Formula  Symmetry  Case  Theory  Result
hexagonal TiSiC2  P6_3mc  -1.6% biaxial strain in the (11-20) plane  PBE  lattice constant a 3.163 Å; lattice constant c 10.55 Å; density 3.583 g/cm³; mean distance to the nearest neighbour 1.919 Å; shortest distance from Si to its first shell of neighbours 1.891 Å; longest distance from Si to its first shell of neighbours 1.929 Å
rhombohedral zirconium platinum sulfide (Zr3PtS8)  R-3m  -1% biaxial strain in the (11-20) plane  PBE  lattice constant a 7.364 Å; lattice constant c 17.05 Å; density 4.477 g/cm³; mean distance to the nearest neighbour 2.494 Å; shortest distance from Zr to its first shell of neighbours 2.558 Å; longest distance from Zr to its first shell of neighbours 2.582 Å
Ga4P3As  Amm2  +1.5% uniaxial strain along [100]  PBEsol  lattice constant a 3.944 Å; lattice constant b 7.767 Å; lattice constant c 10.90 Å; density 4.441 g/cm³; mean distance to the nearest neighbour 2.368 Å; shortest distance from P to its first shell of neighbours 2.351 Å
trigonal titanium molybdenum nitride (TiMoN2)  P3m1  -2% biaxial strain in the (0001) plane  PBE  lattice constant a 2.818 Å; lattice constant c 11.23 Å; density 7.388 g/cm³; mean distance to the nearest neighbour 2.128 Å; shortest distance from Ti to its first shell of neighbours 2.108 Å; longest distance from Ti to its first shell of neighbours 2.166 Å